2×1-reconstructed Si(100) with each dimer atom terminated by one H, reaction Si-H* + Ni(iPr-amd)2 → Si-Ni(iPr-amd)* + HiPr-amd (ligand exchange on a hydrogen-ended surface; iPr-amd = N,N'-diisopropylacetamidinato), 1.18 nm² slab cell / r2SCAN+rVV10 / length of the new Ni-Si bond in the product 2.26 Å